Computed values

Compound	Symmetry	System	Method	Remark	Result
trigonal HfB₂ (hafnium boride)	P3̄m1	boron-site aluminum, 1 in 36	MN15-L	-	density of states within about 0.4 eV of the Fermi energy 0.091 states/eV per atom
Ca2AgCu2	C2/c	(010) surface, 8.4 Å film	DFT (LDA)	-	work function Φ 3.29 eV
rhombohedral ordered Hf₀.₂₅Zr₀.₇₅C	R3̄m	carbon-site phosphorus (next to 6 Zr), 1 in 16	r2SCAN+SOC	doubtful: it includes the strain energy of another functional's geometry	energy of substitution 0.18 eV
cubic AuZnGe (gold zinc germanide)	F4̄3m	-	SevenNet-l3i5 (machine-learned potential)	without LO-TO splitting	top zone-centre optical mode 125 cm-1
SrIrNiZn intermetallic	-	(112̄0)-oriented slab, about 8 Å thick	DFT-r2SCAN	-	density of states within about 0.2 eV of the Fermi energy 0.662 states/eV per atom
rhombohedral MgLaPd₂ intermetallic	R3̄m	(112̄0) surface, 9.0 Å film	TM	-	work function Φ 3.60 eV
CrIrNi intermetallic	-	(010)-oriented slab, about 8 Å thick (on the ordered crystal's own axes), with W for the outermost Cr	MS1	-	density of states within about 0.2 eV of the Fermi energy 0.746 states/eV per atom
cubic ScZrNi₂ intermetallic	Fm3̄m	(110) surface, 11.1 Å film	GAM	-	density of states within about 0.2 eV of the Fermi energy 0.967 states/eV per atom